First-principles data

At the HSE level, F2K2O11Sr3Ti4 (I4/mmm) shows a theoretical E_g (direct) of 3.67 eV. At the r²SCAN level, Li3BN2 (P21/c) shows a magnetic moment per atom of 0.00 Bohr magnetons per atom. At the HSE level, Cu2ScGaO4 (P-3m1) shows a ΔE_f of -1.95 eV atom⁻¹. According to r²SCAN+rVV10, MoTeF10 (P21) has a magnetic moment per atom of 0.00 Bohr magnetons per atom. According to HSE, InO10Tl3Zr2 (P21/m) has a theoretical E_g (direct) of 1.88 eV and a theoretical band gap including spin-orbit coupling of 1.88 eV. According to r²SCAN, silver β-alumina (AgAl11O17) has a density of 3.67 g/cc, an E_compound − E_competing phases of 44 meV atom⁻¹ and an E_coh per atom of 6.24 eV atom⁻¹. At the r²SCAN level, the ClF3Sn (231) surface (I41/a) shows a surface energy per unit area of 0.10 J/m2. At the r²SCAN level, BaCu2Al (R-3m) shows a B_0 of 54 GPa. According to vdW-DF3-opt2, AlGeTe (P63mc) has a V/N of 28.2 Å3/atom. At the r²SCAN+rVV10 level, AgAsBa2 (R-3m) shows a theoretical E_g (direct) of 0.88 eV. According to r²SCAN, Ga6MoTi (Cmmm) has a density of 7.74 g/cc, an E_compound − E_competing phases of 22 meV atom⁻¹, an E_coh per atom of 3.69 eV atom⁻¹ and a N(E_F) of 0.25 per eV per atom. At the GW (G0W0 from r²SCAN) level, Hf3Li2Mg2N6 (R-3m) (start: r²SCAN) shows a theoretical band gap E_g of 2.65 eV. According to r²SCAN, Si23Ta49 (P422) has a B_0 of 226 GPa. At the r²SCAN+U level, MnScAlO4 (Pnma) shows a B_0 of 135 GPa. According to r²SCANh, Ag7AuN16P8 (P-4) has a theoretical band gap including spin-orbit coupling of 2.50 eV, a density of 6.73 g/cc and an E_compound − E_competing phases of 153 meV atom⁻¹. At the r²SCAN level, Ce6UO12 (R-3) shows a V/N of 15.8 Å3/atom.